ullmannite-type IrSbSe (space group P2_13) by r2SCAN+rVV10 -> shear modulus 92 GPa, modulus of elasticity in tension 229 GPa
ScCr2As2 (space group Pnma) by r2SCAN+rVV10 -> highest magnetic moment on any atom 3.52 μB, magnetization 0.00 T, unsigned degree of spin polarisation at EF 0.00 %, E(lowest non-FM order) − E(FM) -253 meV per magnetic atom
Y2ZnRuO6 (space group P2_1/m) by DFT (r2SCAN) (remark: the magnetic order is undecided) -> net magnetic moment μ 0.00 μB per atom
Li3CoH6 (space group C2/m) by DFT (r2SCAN) -> H2 removal energy averaged over the entire H2 content 1.30 eV per molecule, theoretical gravimetric H2 release capacity 7.05 %
PtGa2SiS6 (space group P42/m) by r2SCAN+rVV10 -> volumetric mass density 4.57 g/cm^3, E_hull (compound itself excluded from the hull) 41 meV per atom, cohesive energy 4.24 eV per atom
YMgFeCo3 (space group R3m) by DFT (r2SCAN) -> atomic volume 14.7 A^3/atom
Ti3Mo2C3N2 (space group R-3m) by DFT (r2SCAN) -> net magnetic moment μ 0.00 μB per atom
Hf6CrMn3Ga2N2 (space group R-3m), double counting: fixed, bands: r2scan, kelvin: 600 by r2SCAN+DMFT at 600 K with a fixed double counting, paramagnetic -> band gap of the paramagnetic state from DMFT 0.0 eV, long-time μ_loc (DMFT) 1.84 μB, instantaneous on-site magnetic moment m_inst (DMFT) 2.66 μB
Fe2Ga2Te5 (space group R-3m) by DFT (r2SCAN) -> volumetric mass density 5.78 g/cm^3, cohesive energy 3.11 eV per atom, DOS(EF) 0.133 per eV per atom
Ti3MoAl2 (space group P-3m1) by DFT (r2SCAN) -> formation enthalpy -0.42 eV per atom
CsBaBi (space group P-62m) by r2SCAN+rVV10 -> bulk modulus B0 18 GPa
CaMgTe2 (space group R-3m) by fully quasi-harmonic phonons in HSE06 (with r2SCAN's k-mesh correction) -> average linear thermal expansion coefficient at room temperature (HSE06, full QHA) 20.4 ppm/K